{"compound": "BeZn4Se3Te2", "space_group": "#44", "system": "(100)-oriented surface, d_slab = 4.0 Å", "method": "hybrid DFT (HSE06)", "ionization energy [eV]": 5.89}
{"compound": "CdI2-type vanadium(II) bromide", "space_group": "#164", "system": "2D sheet, 1-layer", "method": "r2SCAN+D3(BJ)+SOC", "remark": "not the ground state", "ionization energy [eV]": 5.27}